DFT results

Mg2NiRh5B2 in P4/mbm, dilute Al solute by r2SCAN (remark: it replaces Ni) => heat of solution at saturation -0.12 eV, change of volume 2.3 Å³ per solute atom
CrB-type YGe in Cmcm, dilute B solute on Ge's site by r2SCAN => heat of solution at saturation 1.55 eV, change of volume -11.1 Å³ per solute atom
Au3F8 in P21/c, neutral F vacancy, site 4e at 0.18 0.6 0.36, F-rich by r2SCAN+rVV10 => unrelaxed formation energy 3.54 eV, change of net moment -1 μB
S3Tb2 in No. 62 by r2SCAN with HSE06 band edges => p type limit above valence band 0.08 eV, n type limit below conduction band -1.52 eV
cubic CdS in No. 216, Cd-on-S antisite defect (CdS), under the most favorable growth conditions for the defect by r2SCAN with HSE06 band edges => formation energy with Fermi level in mid gap 1.14 eV
olivine GeMg2O4, Ge-on-Mg antisite defect (GeMg), Wyckoff position 4c at (0.22, 0.25, 0.49) by r2SCAN with HSE06 band edges (remark: further charges may be stable) => zero phonon line (hole capture at charge 0) 3.47 eV, relaxation energy (hole capture at charge 0) 1.33 eV, mean phonon energy (hole capture at charge 0) 62 meV, lower bound on the Huang Rhys factor (hole capture at charge 0) 21.4, classical barrier to nonradiative capture (hole capture at charge 0) 0.86 eV, emission peak if radiative (hole capture at charge 0) 2.14 eV
Mn7Pd9 in I4/mmm, neutral Pd vacancy, site 2b at 0 0 0.5, Pd-rich by r2SCAN => unrelaxed formation energy 1.61 eV, change of net moment 0.5 μB
Ba2PtSr(010) surface in No. 52, Sr termination above Ba and, on the other side, Ba termination above Pt by r2SCAN => mean surface energy 0.42 J/m², mean tensile surface stress averaged over directions 0.1 N/m
Hf3TiO8 in P-1, O vacancy, site 2i at 0.43 0.66 0.92 by HSE06 (remark: further charges may be stable) => transition level above valence band (+2/+1) 3.96 eV, transition level below conduction band (+2/+1) 0.71 eV, transition level above valence band (+1/0) 4.18 eV, transition level below conduction band (+1/0) 0.49 eV
wurtzite BeO, O-site vacancy next to Be-site Li (VO–LiBe) by r2SCAN (remark: Li_Be–v_O(-3) is lower with its parts further apart; some electrons of Li_Be–v_O(-4) may be the host's own; Li_Be–v_O(-4) has rearranged away from the named sites; Li_Be–v_O(-4) may not be converged) => transition level above valence band (-3/-4) 8.41 eV
AgCdInS3 in No. 8, Cd-on-Ag antisite defect (CdAg), under the most favorable growth conditions for the defect by r2SCAN+rVV10 with HSE06 band edges => formation energy with Fermi level in mid gap 0.15 eV
4H-S2Sn, neutral Sn-site vacancy (VSn), Sn-rich chemical potentials by r2SCAN+rVV10 => defect formation energy 3.94 eV